Computed values

| compound | experiment | functional | remark | result |
|---|---|---|---|---|
| L21 Ni2TaAl | a = 5.949 Å (Cu2MnAl type) | rVV10 | - | lattice constant a 6.013 Å |
| rock-salt niobium carbide | zone-centre TO phonon = 17 THz (zone-centre optical mode, TO and LO not distinguished) | optB88-vdW | without LO-TO splitting | highest zone-center phonon 513 cm⁻¹ |